r2SCAN meta-GGA gives hexagonal Mn3Ge (P63/mmc, #194) (-0.75% uniaxial strain along [0001]) a mean transverse strain of 0.107 %. r2SCAN meta-GGA predicts that In3Ga2P2Sb3 (R3m) (-1% uniaxial strain along [0001]) has a mean transverse strain of 0.239 %. r2SCAN+D3(BJ) predicts that 1T-TiS2 (P-3m1) (-2% uniaxial strain along [11-20]) has a mean transverse strain of 0.379 %. r2SCAN meta-GGA gives the calcium magnesium antimonide CaMg2Sb2 (P-3m1, #164) (+1% uniaxial strain along [11-20]) a mean transverse strain of -0.246 %. r2SCAN meta-GGA predicts that Al2PAs (P-4m2, #115) (-2.4% uniaxial strain along [001]) has a mean transverse strain of 0.805 %. r2SCAN meta-GGA gives CsK4CuO2Se (P4/mmm) (-0.75% uniaxial strain along [001]) a mean transverse strain of 0.194 %. HSE06 hybrid DFT gives B4PAsSb2 (R3m) (+0.5% uniaxial strain along [11-20]) a mean transverse strain of -0.070 %. r2SCAN meta-GGA gives the strontium palladium gold silicide SrPdAuSi2 (I-4m2, #119) (-2.4% uniaxial strain along [110]) a mean transverse strain of 0.828 %. r2SCAN meta-GGA predicts that Mn2Fe2Ni (I4mm) (-0.5% uniaxial strain along [001]) has a mean transverse strain of 0.049 %. HSE06 hybrid DFT gives NiSiO3 (R-3, #148) (-0.75% uniaxial strain along [0001]) a mean transverse strain of 0.149 %. r2SCAN meta-GGA predicts that Al4PAs2Sb (R3m, #160) (+1% uniaxial strain along [0001]) has a mean transverse strain of -0.196 %. r2SCAN meta-GGA predicts that alpha-Pt2Si (+1% uniaxial strain along [001]) has a mean transverse strain of -0.294 %. r2SCAN meta-GGA predicts that the molybdenum ruthenium rhodium silicide Mo2RuRh3Si2 (I4mm, #107) (-2.4% uniaxial strain along [110]) has a mean transverse strain of 0.561 %. DFT (PBEsol) predicts that the magnesium cadmium zinc oxide Mg2CdZnO4 (R-3m, #166) (+1% uniaxial strain along [0001]) has a mean transverse strain of -0.254 %. r2SCAN meta-GGA predicts that BeO (P42/mnm) (+0.5% uniaxial strain along [001]) has a mean transverse strain of -0.114 %. r2SCAN+rVV10 predicts that the tin bismuth sulfide SnBi4S7 (P-3m1, #164) (+1.2% uniaxial strain along [11-20]) has a mean transverse strain of -0.393 %.